DFT-LDA predicts that a sheet of BiSb3SeTe5 (Cm) (2 layers) has a computed band gap Eg of 0.30 eV.
GGA-PBEsol predicts that the S_Te defect in α-germanium monotelluride (1 in 16) has an a of 4.135 angstrom, a c-axis length of 10.44 angstrom, a ⟨dNN⟩ (dopant site, 6-fold coordination) of 2.878 angstrom and a relative change in volume per atom of -1.113 %.
GGA-PBE predicts that the Vac_Ni× defect (site 2 of 2) in SnGaNi6 (No. 187) (24-atom cell) has an average outward displacement of the defect's nearest neighbors of -0.019 angstrom and a maximum host-atom displacement Δr_max of 0.122 angstrom.
GGA-PBE gives the Mg_Sr defect in SrBa3S4 (No. 221) (1 in 4) (remark: doubtful) a substitution energy E_sub of 2.34 eV.
GGA-PBE predicts that the WTaN2(11-20) surface (No. 187) (4.4 Å film) has a surface energy γ of 2.42 J/m^2.
GGA-PBEsol gives HfSnC2 (Cm) (remark: doubtful) a CBM effective mass of 0.57 m_e.
WC predicts that VHfO4 (No. 7) has a magnetic moment per atom of 0.17 μB/atom.
vdW-DF-C09 gives Cd3Ag3In2 (Fmmm) a density of states within about 0.4 eV of the Fermi energy of 0.324 states/eV per atom.
SevenNet-0 (machine-learned potential) predicts that NiPtCo (No. 129) has a minimum optical phonon frequency ω_min at the Γ point (imaginary modes negative) of 54.42 cm⁻¹.
PBE0@PBE predicts that the sodium aurate(100) surface (No. 12) (11.9 Å film) has a computed band gap Eg of 3.36 eV.
SevenNet-l3i5 (machine-learned potential) gives the GaIn2NAs2(100) surface (No. 44) (5.9 Å film) a surface energy γ of 0.36 J/m^2.
PET-OMat-S (machine-learned potential) gives the P_Ge defect (site 3 of 9) in SnGe3 (No. 156) (1 in 27) a substitution energy E_sub of 0.29 eV.
GGA-PBEsol predicts that HgCdZn4S6 (No. 6) has an average bond length from Cd to its 4 closest atoms of 2.498 angstrom and an average bond length from Zn to its 4 closest atoms of 2.339 angstrom.
GGA-PBEsol predicts that cadmium zirconate (No. 155) has an a of 5.582 angstrom, a c-axis length of 14.70 angstrom, a ρ_calc of 6.321 g/cm³, a nearest-neighbor distance averaged over all atoms of 2.121 angstrom and an average bond length from Zr to its 6 closest atoms of 2.112 angstrom.
r²SCAN predicts that the (100) surface of α-ZrSi (Pnma) (10.4 Å film) has a surface energy γ of 2.45 J/m^2.
MEAM (force field) predicts that the Co2Fe(0001) surface (No. 164) (18.5 Å film) has a surface energy γ of 1.91 J/m^2.
PBE+D3(BJ) gives a sheet of Sb4SeS5 (Cm) (1 layer) a nearest-neighbor distance averaged over all atoms of 2.689 angstrom, a thickness d from the bottommost to the topmost atom of 6.661 angstrom, an a of 3.890 angstrom and a b lattice parameter of 6.748 angstrom.
PBE+D3(BJ) predicts that the Mg2SSe(11-20) surface (No. 156) (10.3 Å film) has a conduction band minimum below the vacuum level of 3.43 eV.
GGA-PBE gives the SnSiGe2(11-20) surface (No. 160) (6.3 Å film, hydrogen-capped) a conduction band minimum below the vacuum level of 3.53 eV.
rev-vdW-DF2 predicts that the Pt2GeSi(100) surface (No. 31) (7.3 Å film) (remark: doubtful: it includes the strain energy of another functional's geometry) has a surface energy γ of 1.53 J/m^2.
GGA-PBEsol gives the Zn2PI(11-20) surface (No. 156) (6.1 Å film) a surface energy γ of 0.35 J/m^2.
PBE+D3(BJ) predicts that the As_Se defect in Ga2TeSe (No. 187) (12.5% As) has an a of 3.955 angstrom, a c-axis length of 15.82 angstrom, a ⟨dNN⟩ (dopant site, 3-fold coordination) of 2.471 angstrom and a relative change in volume per atom of -1.648 %.
WC predicts that Al4As3P (No. 215) (remark: doubtful: it includes the strain energy of another functional's geometry) has an AlAs–AlP mixing energy (F-43m endmembers as reference) of 6.262 meV atom⁻¹.
GGA-PBE gives the (100) surface of Cd3SSe2 (Imm2) (6.5 Å film) a conduction band minimum below the vacuum level of 4.19 eV.